Calculated properties

At the hybrid DFT (HSE06) level, an O vacancy with 2 of its neighboring O swapped for 2 N, near the a-Al2O3/a-InGaZnO4 interface (in the amorphous InGaZnO4, 6.4 Å away from interface 1) (remark: one site in one model; the defect moves or rebonds away from this site; a lower structure may be missing; includes a wider rearrangement of the stack; an unsure charge correction; not checked against measurements) shows a passivation reaction energy (negative if exothermic) exchanging atoms with N2 molecules and O2 molecules (Fermi level at mid-gap of amorphous InGaZnO4) of 6.72 eV.
According to HISS, an O vacancy with 2 N in place of 2 O beside it near the interface of amorphous Al2O3 on bixbyite In2O3(001) (0.0 Å away from interface 1, within the bixbyite In2O3) (remark: one site in one model; includes a wider rearrangement of the stack; not checked against measurements) has a passivation reaction energy (negative if exothermic) exchanging atoms with N2 molecules and O2 molecules (Fermi level at mid-gap of bixbyite In2O3) of 2.45 eV.
According to DFT (r2SCAN), an O vacancy with 2 of its neighboring O swapped for 2 N, near the a-Al2O3/a-InGaZn4O7 interface (in the amorphous Al2O3, 0.1 Å away from interface 1) (remark: one site in one model; a nearby site is lower; a lower state of another sort isn't counted; a lower structure may be missing; the defect moves or rebonds away from this site; includes a wider rearrangement of the stack; not checked against measurements) has a passivation reaction energy (negative if exothermic) exchanging atoms with N2 molecules and O2 molecules (Fermi level at mid-gap of amorphous InGaZn4O7) of 6.73 eV.
At the DFT (r2SCAN) level, an O vacancy with 2 N replacing 2 neighboring O near the a-SiO2/a-InGaZnO4 interface (model 2) (in the amorphous InGaZnO4, 6.6 Å away from interface 1) (remark: one site in one model; a nearby site is lower; a lower state of another sort isn't counted; a lower structure may be missing; includes a wider rearrangement of the stack; an unsure charge correction; not checked against measurements) shows a passivation reaction energy (negative if exothermic) exchanging atoms with N2 molecules and O2 molecules (Fermi level at mid-gap of amorphous InGaZnO4) of 4.34 eV.
At the HISS level, an O vacancy with 2 N in place of 2 O beside it near the interface of amorphous HfO2 on amorphous In2O3 (0.0 Å into the amorphous HfO2 from interface 1) (remark: one site in one model; a lower structure may be missing; includes a wider rearrangement of the stack; an unsure charge correction; not checked against measurements) shows a passivation reaction energy (negative if exothermic) exchanging atoms with N2 molecules and O2 molecules (Fermi level at mid-gap of amorphous In2O3) of 5.80 eV.